Ba$_2$RhPaO$_6$ (Fm$\bar{3}$m) / r2SCAN / average Bader volume of Ba: 22.5 Å³ / average Bader volume of Rh: 11.7 Å³ / average Bader volume of Pa: 14.8 Å³ / average Bader volume of O: 12.8 Å³
NiRh4Cu (P4/mmm) / r2SCAN / average Bader volume of Ni: 10.7 Å³ / average Bader volume of Rh: 14.1 Å³ / average Bader volume of Cu: 10.8 Å³
Ti$_3$NiRhIrGa$_3$ (P$\bar{6}$) / r2SCAN / average Bader volume of Ti: 9.8 Å³ / average Bader volume of Ni: 14.3 Å³ / average Bader volume of Rh: 20.3 Å³ / average Bader volume of Ir: 22.2 Å³ / average Bader volume of Ga: 14.7 Å³
Li$_5$PaSe$_5$ (C2/m) / r2SCAN / average Bader volume of Li: 4.3 Å³ / average Bader volume of Pa: 19.4 Å³ / average Bader volume of Se: 41.2 Å³
K2PuI4Br2 (C2/m) / r2SCAN+U / average Bader volume of K: 25.8 Å³ / average Bader volume of Pu: 20.3 Å³ / average Bader volume of I: 54.3 Å³ / average Bader volume of Br: 43.9 Å³
ZnMn$_2$(PO$_4$)$_2$ (C2/c) / r2SCAN+U / average Bader volume of Zn: 9.9 Å³ / average Bader volume of Mn: 10.9 Å³ / average Bader volume of P: 2.8 Å³ / average Bader volume of O: 14.2 Å³
Gd$_3$Lu$_5$O$_{12}$ (P1) / r2SCAN / average Bader volume of Gd: 15.0 Å³ / average Bader volume of Lu: 12.4 Å³ / average Bader volume of O: 15.4 Å³
SrTbAl$_3$O$_7$ (Cmm2) / r2SCAN / average Bader volume of Sr: 16.9 Å³ / average Bader volume of Tb: 14.4 Å³ / average Bader volume of Al: 3.5 Å³ / average Bader volume of O: 16.2 Å³
InSbS (Cm) / r2SCAN+rVV10 / average Bader volume of In: 20.7 Å³ / average Bader volume of Sb: 32.7 Å³ / average Bader volume of S: 29.8 Å³
Mg$_2$Pt$_5$Si$_3$ (Cmc2$_1$) / r2SCAN / average Bader volume of Mg: 5.4 Å³ / average Bader volume of Pt: 22.0 Å³ / average Bader volume of Si: 10.5 Å³
LaPdAl$_3$ (I4mm) / r2SCAN / average Bader volume of La: 22.8 Å³ / average Bader volume of Pd: 31.9 Å³ / average Bader volume of Al: 15.8 Å³
Ba$_2$SrPt$_7$B$_2$ (R$\bar{3}$m) / r2SCAN / average Bader volume of Ba: 22.4 Å³ / average Bader volume of Sr: 15.6 Å³ / average Bader volume of Pt: 20.6 Å³ / average Bader volume of B: 6.4 Å³